DFT results

According to SOGGA, Hg_Zn in In5Zn2Zr4 (P2/m) (25% Hg) has an average DOS within approximately ±0.4 eV of the Fermi level of 0.506 states/eV per atom.
At the r²SCAN level, Va_Cs⁰ in Cu4CsS3 (P4/mmm) (32-atom cell) shows an average DOS within approximately ±0.4 eV of the Fermi level of 0.564 states/eV per atom.
According to r²SCAN, a neutral Mg-on-V antisite in MgVRu2 (P4/mmm) (32-atom cell) has an average DOS within approximately ±0.4 eV of the Fermi level of 0.771 states/eV per atom.
At the WC level, Ba12Sr10CaMg (C2/m) shows an average DOS within approximately ±0.4 eV of the Fermi level of 1.206 states/eV per atom.
At the r²SCAN level, a neutral Sn vacancy (14-fold site) in Nb4Sn3 (I4/mmm) (35-atom cell) shows an average DOS within approximately ±0.4 eV of the Fermi level of 0.596 states/eV per atom.
At the PBEsol level, a neutral Sr vacancy in Sr2Pd3InGe4 (P-4m2) (30-atom cell) shows an average DOS within approximately ±0.4 eV of the Fermi level of 0.464 states/eV per atom.
At the BLYP level, Pb_Ag in Ag4Sc (I4/m) (25% Pb) (remark: doubtful: the average over energy may be far from the value at the Fermi level itself, and can even change the other way) shows an average DOS within approximately ±0.4 eV of the Fermi level of 0.468 states/eV per atom.
At the PBEsol level, antiperovskite SnCo3C (remark: doubtful: the average over energy may be far from the value at the Fermi level itself, and can even change the other way) shows an average DOS within approximately ±0.4 eV of the Fermi level of 0.835 states/eV per atom.
According to HSE06, RhSr3N3 (P63/m) has an average DOS within approximately ±0.4 eV of the Fermi level of 0.255 states/eV per atom.
At the PBEsol level, VZr2Hf3N6 (P4mm) (remark: not the ground state) shows an average DOS within approximately ±0.4 eV of the Fermi level of 0.405 states/eV per atom, a spin polarization near E_F of 17.93 % and a largest local magnetic moment (spin contribution) of 1.160 μB.
According to LDA, Y3Ag3Si2Ge (P31m) has an average DOS within approximately ±0.4 eV of the Fermi level of 0.204 states/eV per atom.
At the HSEsol level, Hf3Ge2 (P4/mbm) shows an average DOS within approximately ±0.4 eV of the Fermi level of 0.503 states/eV per atom.